DFT results

Q: What does rev-vdW-DF2//r2SCAN+rVV10 give for the reaction O-Ge(OMe)3* + Te(SiMe3)2 → O-Ge(OMe)2(Te(SiMe3))* + SiMe3(OMe) (ligand swap with a co-reactant; following O-H* + Ge(OMe)4 → O-Ge(OMe)3* + MeOH; the grafted Ge is bonded to one O of the surface) on α-cristobalite SiO2(101) slab with 4.9 single Si–OH groups per square nanometer of surface (calculated in a cell of 1.63 square nanometers) (remark: not checked against measurements)?
A: The adsorption energy prior to reaction (negative values indicate binding) is -0.76 eV, the energy of the separated products relative to the separated reactants is -1.12 eV, the final-state energy with the by-product desorbed, referenced to the isolated reactants (best site found) is -1.20 eV, the reaction energy ΔE from non-interacting reactants to adsorbed products, desorption not included is -1.60 eV and the gaseous product desorption energy is 0.49 eV.